Computed values

| Crystal | Symmetry | System | Method | Bulk modulus [GPa] | measured |
|---|---|---|---|---|---|
| ordered CdSe0.75Te0.25 | P3m1 | - | SevenNet-l3i5 (machine-learned potential) | 40 | - |
| Ru11Ni | Pmm2 | - | SevenNet-l3i5 (machine-learned potential) | 296 | - |
| LiYS2 | R-3m | - | PET-MAD-S 1.6 (machine-learned potential) | 50 | - |
| AuGaSe2 | P3m1 | - | SevenNet-l3i5 (machine-learned potential) | 46 | - |
| PdNiIn2 | P2_1/m | - | SevenNet-l3i5 (machine-learned potential) | 103 | - |
| ZnO | - | - | PBE | 129 | bulk modulus = 141.1 GPa (zincite, adiabatic) |
| Ta3CrC2 | P6_3/mmc | - | MACE-MPA-0 (machine-learned potential) | 233 | - |
| MoHfS4 | P-6m2 | - | LDA | 60 | - |
| In2GaP3 | P3m1 | - | MACE-MPA-0 (machine-learned potential) | 69 | - |
| PtAl | R-3m | - | PET-OMat-S (machine-learned potential) | 163 | - |
| ordered Mg0.2Zn0.8S0.8Se0.2 | R3m | - | MACE-MPA-0 (machine-learned potential) | 64 | - |
| AlAs | - | - | PBE | 67 | bulk modulus = 77 GPa (zincblende) |
| ordered Al0.25In0.75N | Pm-3m | on the lattice of ScIn3N4 | r2SCAN | 156 | - |
| ZnSe | P6_3mc | on the lattice of ZnS | SevenNet-0 (machine-learned potential) | 106 | unstrained ZnSe (zincblende, F-43m): bulk modulus = 62.4 GPa |
| Cu6S4SeTe | P3m1 | - | PET-MAD-S 1.6 (machine-learned potential) | 84 | - |
| HgZnSe2 | P63mc | - | PBE | 48 | - |
| In2GaSb3 | I-4m2 | - | PET-OMAD-S (machine-learned potential) | 44 | - |
| AuCu2AsTe4 | P-42m | - | PET-MAD-S 1.6 (machine-learned potential) | 53 | - |
| HfZr2VN4 | C2/m | - | PET-OMat-S (machine-learned potential) | 238 | - |
| cubic CsMnF3 | - | on the lattice of CsCdF3 | PET-OMat-S (machine-learned potential) | 33 | - |
| PbMgSeTe | P3m1 | - | PET-OMat-S (machine-learned potential) | 32 | - |
| Cu | - | - | r2SCAN | 163 | bulk modulus = 140 GPa (fcc) |
| Ba2ScTaO6 | P4/mmm | - | MACE-MPA-0 (machine-learned potential) | 147 | - |
| CuInSn | Cm | - | PET-OMat-S (machine-learned potential) | 57 | - |